## SiH(NMe2)3 adsorbed on bare In0.5Ga0.5As(110), coverage 0.69 per nm², intact
rev-vdW-DF2//r2SCAN+rVV10 results
remark: the same calculation in r2SCAN+rVV10 missed its lab check; the alloy is an ordered stand-in
E_slab+ads − E_slab − E_ads,free: -0.83 eV

## RuCp2 adsorbed on bare Rh(111), molecular adsorption, coverage 1.01 nm⁻²
r2SCAN+rVV10 results
remark: this method missed its lab check; partly dissociated, with a bond stretched by over 18%; at best metastable, as a reacted form is lower in r2SCAN+rVV10
E_slab+ads − E_slab − E_ads,free: -2.32 eV

## CoCp2 adsorbed on AlN(0001), with NH2 on three in four of the top Al atoms and NH3 on the rest, molecular adsorption, coverage 1.00 nm⁻²
ωB97M-V//r2SCAN+rVV10 results
remark: not checked against measurements; the slab has an unscreened polarization field
E_slab+ads − E_slab − E_ads,free: -0.59 eV

## Co(acac)2 adsorbed on Co/Si-terminated CoSi(100) precovered with 1.9 acac per nm², 1.56 nm² cell, acac: acetylacetonate
optB88-vdW//rev-vdW-DF2 results
remark: the same calculation in rev-vdW-DF2 missed its lab check on clean surfaces
chemisorption or physisorption energy (negative if bound): -1.31 eV

## SiH₄ adsorbate on Si-terminated NiSi₂(111) bearing 9.5 Cl atoms nm⁻², slab area 1.15 × 10⁻¹⁴ cm² per cell
r2SCAN+rVV10//rev-vdW-DF2 results
remark: the same calculation in rev-vdW-DF2 missed its lab check on clean surfaces; the surface itself rearranges
chemisorption or physisorption energy (negative if bound): -0.18 eV
E_ads − E_ads(clean surface), positive if weaker: 0.03 eV

## Al(CH3)3 adsorbed on Al-terminated γ-TiAl(110) precovered with 17.5 Al per nm², 1.37 nm² cell
optB88-vdW//rev-vdW-DF2 results
remark: the same calculation in rev-vdW-DF2 missed its lab check on clean surfaces; an adsorbed state may be short-lived
chemisorption or physisorption energy (negative if bound): -0.89 eV
E_ads − E_ads(clean surface), positive if weaker: 0.05 eV

## SiH₂Cl₂ adsorbate on Si-terminated NbSi₂(101̄2) bearing 16.9 Nb atoms nm⁻², slab area 1.53 × 10⁻¹⁴ cm² per cell
rev-vdW-DF2 results
remark: this method missed its lab check on clean surfaces; the surface itself rearranges; an adsorbed state may be short-lived; it may split as it lands; the layer has a lower arrangement that the search missed; the layer is metastable
chemisorption or physisorption energy (negative if bound): -3.17 eV

## F2 adsorbed on fluorinated rutile TiO2(110), with 5.2 terminal F and 5.2 bridging F per nm², coverage 0.87 per nm², intact
rev-vdW-DF2//r2SCAN+rVV10 results
remark: not checked against measurements; depends on the slab's thickness; the surface is metastable, as it has a lower form; at best metastable, as a reacted form is lower in r2SCAN+rVV10
E_slab+ads − E_slab − E_ads,free: -0.09 eV

## MoCl₅ on Si-terminated tetragonal MoSi₂(112) with 6.5 preadsorbed Cl atoms per nm², slab area 1.24 × 10⁻¹⁴ cm² per cell
r2SCAN+rVV10//rev-vdW-DF2 results
remark: the same calculation in rev-vdW-DF2 missed its lab check on clean surfaces; the surface itself rearranges; the layer rearranges into a higher form than its reference, and a lower one may exist; an adsorbed state may be short-lived; may include a further rebuilding of the surface
chemisorption or physisorption energy (negative if bound): -1.60 eV

## otherwise bare NiO(100) slab with adsorbed acetic acid, molecular adsorption, coverage 0.73 nm⁻²
HSE06-D3//r2SCAN+rVV10 results
remark: not checked against measurements; no Hubbard U; at best metastable, as a reacted form is lower in r2SCAN+rVV10
E_slab+ads − E_slab − E_ads,free: -1.17 eV

## SiH3(NMe2) adsorbed on fluorinated MgO(111), with 13.1 bridging F per nm², molecular adsorption, coverage 1.09 nm⁻²
HSE06-D3//r2SCAN+rVV10 results
remark: not checked against measurements
E_slab+ads − E_slab − E_ads,free: -0.54 eV

## atomic Cl adsorbed on Si-terminated C54-TiSi2(111) precovered with 3.9 (Cp) per nm², slab area 1.82 × 10⁻¹⁴ cm² per cell
RPBE//rev-vdW-DF2 results
remark: the same calculation in rev-vdW-DF2 missed its lab check on clean surfaces; the surface itself rearranges; the layer has a lower arrangement that the search missed
chemisorption or physisorption energy (negative if bound): -2.70 eV

## MeOH adsorbed on hydroxylated α-Al2O3(1-102), with 4.1 terminal OH and 4.1 bridging OH per nm², molecular adsorption, coverage 0.82 nm⁻²
ωB97M-V//r2SCAN+rVV10 results
remark: not checked against measurements
E_slab+ads − E_slab − E_ads,free: -1.82 eV

## CHCF on Ir(100)
rev-vdW-DF2 results
remark: this method missed its lab check
chemisorption or physisorption energy (negative if bound): -4.43 eV
formation energy relative to CH₄(g), HF(g) and H₂(g): 1.49 eV

## HCl adsorbed on Al/Ni-terminated NiAl(110) precovered with 12.8 H per nm², 0.94 nm² cell
RPBE//rev-vdW-DF2 results
remark: the same calculation in rev-vdW-DF2 missed its lab check on clean surfaces
chemisorption or physisorption energy (negative if bound): 0.03 eV
E_ads − E_ads(clean surface), positive if weaker: 0.03 eV

## Si₂H₆(ads) on the mixed Ni–Si termination of NiSi(010) (unit cell edges b < a < c)
RPBE//rev-vdW-DF2 results
remark: the same calculation in rev-vdW-DF2 missed its lab check; an adsorbate has partly split
chemisorption or physisorption energy (negative if bound): -0.55 eV
formation energy ΔEf with respect to gaseous SiH₄ and H₂: -0.43 eV

## Si₂Cl₆ on the hydroxylated (111) surface of cubic bixbyite In₂O₃, 3.4 bridging OH nm⁻², molecular adsorption, coverage 0.56 nm⁻²
r2SCAN+rVV10 results
remark: not checked against measurements; at best metastable, as a reacted form is lower in r2SCAN+rVV10; a bond of the surface opens
E_slab+ads − E_slab − E_ads,free: -1.97 eV

## CH3CH(CH3)OH adsorbed on Ru(0001) precovered with 2.9 CH2CHCH2 per nm², 1.02 nm² cell
RPBE//rev-vdW-DF2 results
remark: the same calculation in rev-vdW-DF2 missed its lab check on clean surfaces
chemisorption or physisorption energy (negative if bound): 0.51 eV

## H₂O₂ on unpassivated, bare Pt(111), molecular adsorption, coverage 0.94 nm⁻²
RPBE results
remark: the same calculation in r2SCAN+rVV10 missed its lab check; at best metastable, as a reacted form is lower in r2SCAN+rVV10
E_slab+ads − E_slab − E_ads,free: -0.04 eV

## SiMe3Cl adsorbed on InP(100)-(2×2), ending in P dimers with one H each, molecular adsorption, coverage 0.72 nm⁻²
rev-vdW-DF2//r2SCAN+rVV10 results
remark: not checked against measurements
E_slab+ads − E_slab − E_ads,free: -0.50 eV

## SiCl₄ adsorbed on a Si-terminated ZrSi₂(021) slab (axes c < a < b)
rev-vdW-DF2 results
remark: this method missed its lab check
chemisorption or physisorption energy (negative if bound): -0.36 eV
formation energy relative to HCl(g), SiH₄(g) and H₂(g): -3.52 eV

## adsorbed Cl atom on the Si-terminated (011) surface of IrSi (cell axes b < a < c) carrying 7.6 preadsorbed Si per nm², slab area 1.57 × 10⁻¹⁴ cm² per cell
r2SCAN+rVV10//rev-vdW-DF2 results
remark: the same calculation in rev-vdW-DF2 missed its lab check on clean surfaces; the surface itself rearranges
chemisorption or physisorption energy (negative if bound): -3.80 eV
E_ads − E_ads(clean surface), positive if weaker: 0.00 eV

## Sc(Me-amd)3 adsorbed on Al/Sc-terminated Al3Sc(111) precovered with 2.0 Me-amd per nm², 2.03 nm² cell, Me-amd: N,N'-dimethylacetamidinate
r2SCAN+rVV10//rev-vdW-DF2 results
remark: the same calculation in rev-vdW-DF2 missed its lab check on clean surfaces
chemisorption or physisorption energy (negative if bound): -0.84 eV

## dimethylamine on a pristine GaSb(110) surface, molecular adsorption, coverage 0.63 nm⁻²
ωB97M-V//r2SCAN+rVV10 results
remark: the same calculation in r2SCAN+rVV10 missed its lab check
E_slab+ads − E_slab − E_ads,free: -1.48 eV